DFT results

r2SCAN predicts that Lu_Sc (12-fold site) in RhSc3 [No. 62] (1 in every 24 substituted) has a substitution energy of 0.09 eV.
r2SCAN gives neutral O_i in Pd2Nb3 [No. 139] (25-atom supercell) a DOS within ~0.4 eV of EF of 0.682 states/eV per atom.
PBEsol predicts that neutral V_Rh in Hg2Rh [No. 123] (Rh-rich limit, 24-atom supercell) has a formation energy E_f of 0.72 eV.
OFR2 predicts that Sr_Mg in W2MgO6 [No. 31] (1 in every 4 substituted) (remark: doubtful: it includes the strain energy of another functional's geometry) has a substitution energy of -1.43 eV.
HISS gives neutral Zn_Mg (site 2 of 2) in Zn3HgMg2Te6 [No. 156] (36-atom supercell) a calculated maximum bandgap in the neighbourhood of the Fermi energy of 1.649 eV and a calculated energy separation between the highest filled and lowest empty states of 1.649 eV.
HSE06 predicts that IrLa2Ge3 [No. 69] has a DOS within ~0.4 eV of EF of 0.319 states/eV per atom.
PBEsol predicts that In2CaSr2As4 [No. 12] has a bulk modulus B of 44 GPa.
r2SCAN gives IrSc2Mg [No. 123] a unit-cell edge length a of 3.130 Å, a unit cell dimension c of 8.347 Å, a theoretical density of 6.221 g/cm³, an average nearest-neighbour interatomic distance of 2.858 Å and a min. internuclear distance of 2.768 Å.
r2SCAN gives Co2ErGe2 [No. 139] (remark: doubtful: it includes the strain energy of another functional's geometry) an E_form of -0.54 eV/atom.
r²SCAN+D3(BJ)-ATM+SOC gives Nb substituting for Te in AuCuTeSe3 [P21/m] (1 in 4) (remark: doubtful: it includes the strain energy of another functional's geometry) a substitution energy of 1.83 eV.
SevenNet-l3i5 (machine-learned potential) gives BiIn3Ag2 [No. 42] a lowest ω_opt(Γ) (< 0 if imaginary) of 32.90 1/cm.
r2SCAN predicts that neutral C_i in ZnRh2Hf [No. 123] (32-atom supercell) has a greatest distance moved by any host atom of 0.272 Å.
PBEsol gives VAu7Cu8 [Fmmm] (close pair) a DOS within ~0.4 eV of EF of 0.416 states/eV per atom.
PET-OMat-S (machine-learned potential) gives the (110) surface of Heusler ScPd2Sn [Fm-3m] (6.9 Å film) a surface energy per unit area of 1.06 J m⁻².
HSE06 predicts that Fe_Ni (11-fold site) in dinickel germanide (Ni2Ge) [No. 194] (1 in every 24 substituted) has a substitution energy of 0.97 eV.
HSE06 predicts that neutral Si_i in ordered Ge0.4Si0.6 [No. 119] (30-atom supercell) has a calculated energy separation between the highest filled and lowest empty states of 0.138 eV.